Calculated properties

| Compound | Space group | System | Functional | Remark | Electron affinity [eV] | experimental value |
|---|---|---|---|---|---|---|
| CdHgZn3S5 | R3m | (11-20) slab, 3.9 Å film | HSE06 | - | 3.43 | - |
| CuPt-ordered GaP0.5As0.5 | - | (11-20) slab, 5.9 Å film | LDA | - | 5.09 | - |
| ordered CdS0.5Te0.5 | P3m1 | (11-20) slab, 6.5 Å film | LDA | - | 4.12 | - |
| ordered Ga0.8Al0.2P | I-4 | (100) slab, 13.1 Å film | PBE+D3 | - | 3.32 | - |
| PbSn3O4 | P4mm | 2D sheet, 2 layers | LDA | doubtful | 2.68 | - |
| GaB2N3 | Imm2 | (100) surface, 5.4 Å film | r2SCAN | - | 3.29 | - |
| Si2GeN4 | P21/m | (010) surface, 7.4 Å film | HSE06@PBE | - | 4.38 | - |
| perovskite barium zirconium sulfide | - | (100) slab, 10.8 Å film | HSE06 | - | 4.51 | - |
| zinc-blende copper(I) chloride | F-43m | (110) slab, 3.8 Å film | r2SCAN | - | 3.02 | - |
| Ag2GeS3 | Cmc21 | (010) slab, 7.0 Å film | PBE | - | 4.51 | - |
| ScGaN2 | R-3m | (10-10) surface, 5.4 Å film | PBE | doubtful: the cells may differ in a second way, such as a distortion that only some of them made, so their differences needn't come from the stated change | 2.70 | - |
| CdZn4SSe4 | Imm2 | (100) slab, 8.0 Å film | PBEsol | - | 3.93 | - |
| tetragonal tin monoxide | - | 2D sheet, 4 layers | PBE+D3(BJ) | - | 3.92 | SnO (P4/nmm): electron affinity 3.8 eV (printed film about 4 nm thick, UPS) |
| diamond-cubic Ge | Fd-3m | (110) surface, 10.1 Å film, hydrogen-capped | RPBE | - | 3.82 | - |
| HfSnS4 | Imma | (110) surface, 7.7 Å film | vdW-DF | - | 5.19 | - |
| carbon | - | O substitutional (OC) in a sheet, 1 in 32 | HSE03 | - | 3.46 | - |